rhombohedral ordered ZnTe0.25Se0.75 in R3m, Zn interstitial by r2SCAN+rVV10 -> Zn binding energy (one added atom) -2.55 eV, single-Zn insertion potential -1.28 V, lattice volume expansion due to a single zinc interstitial 17.4 Å³, total magnetic moment of the cell with one extra Zn atom relative to the pristine cell 0.00 Bohr magnetons
orthorhombic Y4ZnSi3 in Pmm2, Zn interstitial by r²SCAN -> Zn binding energy (one added atom) -1.29 eV, single-Zn insertion potential -0.64 V, lattice volume expansion due to a single zinc interstitial 14.4 Å³, total magnetic moment of the cell with one extra Zn atom relative to the pristine cell -0.31 Bohr magnetons
tetragonal ordered HgSn0.5Si0.5P2 in I-4, interstitial Zn by r²SCAN (remark: with one Sn atom pushed out of its site, with the framework broken) -> Zn binding energy (one added atom) -1.80 eV
tetragonal ZrMoN in P4/nmm, interstitial Zn by r²SCAN (remark: with one N atom pushed out of its site, with the framework broken) -> Zn binding energy (one added atom) -6.24 eV
tetragonal TlTb5Te4 in I4/m, interstitial Zn by r2SCAN+rVV10 (remark: 4f moments left out) -> Zn binding energy (one added atom) -2.11 eV, single-Zn insertion potential -1.05 V, lattice volume expansion due to a single zinc interstitial 18.7 Å³, total magnetic moment of the cell with one extra Zn atom relative to the pristine cell 0.00 Bohr magnetons